Calculated properties

Compound; Symmetry; Case; Theory; Remark; Result
CaMgLa4Zn6; I4/mmm; -; HSE06; -; average volume per atom 25.5 A^3/atom
Ag2Zn2AlGaTe6; P1; -; HSE06; -; calculated VBM–CBM gap 1.11 eV
InGa3AsSb3(11-20) surface; No. 160; thickness t = 6.5 Å; PBEsol; -; surface energy σ 0.51 J/m^2
PbSnS2; C2/m; (010) surface, 10.3 Å film; LDA; doubtful: it includes the strain energy of another functional's geometry; surface energy σ 0.54 J/m^2
Cu2MnSiSe4; No. 31; -; rVV10+U; -; maximum local spin moment 4.524 μ_B
Pt4Ni; No. 87; -; r2SCAN; -; average volume per atom 14.6 A^3/atom
Mo3Si4Ge2; No. 5; -; MACE-MPA-0 (machine-learned potential); -; average volume per atom 14.1 A^3/atom
SnGe6Si9; No. 6; neutral H interstitial defect, 32 atoms per supercell; HSE06; -; "calculated width of the largest electronic gap close to EF 0.415 eV; calculated ε(lowest unoccupied) − ε(highest occupied) 0.000 eV"